Calculated properties

GaAs [F-43m], ordered alloy with Mg substituting for 1 of 8 Ga atoms, neutral Ga7MgAs8 supercell, space group F-43m, (111)[11-2] shear, all other stress components relaxed
functional: PBEsol
remark: not checked against measurements; earlier instabilities weren't tested
theoretical shear strength at the first true-stress peak: 3.83 GPa
shear strain (engineering) at peak stress: 26.2 %
Δτ_ideal/τ_ideal(pure host): -24.0 %

W [Im-3m], [-1-11] shear on (112) at fixed hydrostatic p = 4 GPa, other σ_ij relaxed, σ and ε taken with respect to the unsheared state at p
functional: RPBE
remark: not checked against measurements
theoretical shear strength at the first true-stress peak: 17.4 GPa
shear strain (engineering) at peak stress: 17.5 %

TaN [P-6m2], WC-type, (0001)[1-100] shear under a constant hydrostatic pressure of 4 GPa, other stress components relaxed, stress and strain relative to the hydrostatic state
functional: PBEsol
remark: not checked against measurements
theoretical shear strength at the first true-stress peak: 30.0 GPa
shear strain (engineering) at peak stress: 15.5 %

Ge [Fd-3m], (001)[100] shear loading, all other σ_ij = 0
functional: r²SCAN
remark: this method missed its lab check
theoretical shear strength at the first true-stress peak: 10.8 GPa
ratio of ideal shear strength to shear modulus: 0.161